Simulation summary

amorphous HfO2 with 6.7 OH/nm², (cyclopentadienyl)tris(dimethylamido)hafnium adsorbed on a full inhibitor layer of 1,2,4-triazole (bound by triazole + OH* → C2H2N3* + H2O; 4.2 per nm²), surface cell area 1.19 nm² by r2SCAN+rVV10 (remark: one patch of a glass that a learned potential made) -> d_min(Hf_molecule–N_inhibitor) 2.68 angstrom, precursor Hf height above the top non-hydrogen atom of the undisturbed layer 1.6 angstrom, net charge of the adsorbed molecule by Bader charge analysis 0.03 e